DFT results

## interstitial H in amorphous In-Sn oxide (In:Sn = 9:1), 153-atom sample no. 4
r2SCAN + transition-state theory results
remark: a learned potential made the glass; not checked against measurements
H/D isotope effect on diffusivity (DH/DD) at 100 °C: 2.6
H/D isotope effect on diffusivity (DH/DD) at 200 °C: 2.1
H/D isotope effect on diffusivity (DH/DD) at 300 °C: 1.8
H/D isotope effect on diffusivity (DH/DD) at 400 °C: 1.7

## hydrogen interstitial (H_i) in amorphous In-Zn oxide with In:Zn = 1:3, 153-atom sample no. 4
r2SCAN + transition-state theory results
remark: a learned potential made the glass; not checked against measurements
H/D isotope effect on diffusivity (DH/DD) at 100 °C: 1.6

## interstitial H in amorphous InGaZnO₄ (cooling rate of 270 × 10¹² K/s), 168-atom sample no. 4
r2SCAN + transition-state theory results
remark: a learned potential made the glass; not checked against measurements
H/D isotope effect on diffusivity (DH/DD) at 100 °C: 1.9

## interstitial H in amorphous In-Ga-Zn oxide (In:Ga:Zn = 5:1:6), 162-atom sample no. 3
r2SCAN + transition-state theory results
remark: a learned potential made the glass; not checked against measurements
H/D isotope effect on diffusivity (DH/DD) at 100 °C: 1.5
H/D isotope effect on diffusivity (DH/DD) at 200 °C: 1.4
H/D isotope effect on diffusivity (DH/DD) at 300 °C: 1.3
H/D isotope effect on diffusivity (DH/DD) at 400 °C: 1.3

## interstitial H in a non-crystalline In-W-Zn mixed oxide (In:W:Zn = 3:1:2 by moles of metal), 155-atom sample no. 4
r2SCAN + transition-state theory results
remark: a learned potential made the glass; not checked against measurements
H/D isotope effect on diffusivity (DH/DD) at 100 °C: 3.0
H/D isotope effect on diffusivity (DH/DD) at 200 °C: 2.4
H/D isotope effect on diffusivity (DH/DD) at 300 °C: 2.1
H/D isotope effect on diffusivity (DH/DD) at 400 °C: 1.9

## interstitial H in amorphous In-Hf-Zn oxide (In:Hf:Zn = 3:1:2), 145-atom sample no. 2
r2SCAN + transition-state theory results
remark: a learned potential made the glass; not checked against measurements
H/D isotope effect on diffusivity (DH/DD) at 100 °C: 1.6
H/D isotope effect on diffusivity (DH/DD) at 200 °C: 1.5
H/D isotope effect on diffusivity (DH/DD) at 300 °C: 1.4
H/D isotope effect on diffusivity (DH/DD) at 400 °C: 1.4